First-principles data

Within rev-vdW-DF2, the PH2 adsorbate on Mo(110) is found to have a net charge of the adsorbed species by Bader analysis of -0.60 e, an adsorbate-induced work function change, one adsorbate per 1.12 nm² of 0.00 eV and a highest harmonic vibrational frequency of the adsorbate of 1381 1/cm.